DFT results

| Formula | Symmetry | Functional | Distance from platinum to the furthest atom in its first coordination sphere [Å] |
|---|---|---|---|
| MoPt | Pmma | PBEsol | 2.810 |